{"compound": "ruthenium nickel germanide (Ru3NiGe4)", "space_group": "Pm, monoclinic", "method": "BEEF-vdW", "remark": "doubtful: it includes the strain energy of another functional's geometry", "E_form [eV/atom]": -0.2}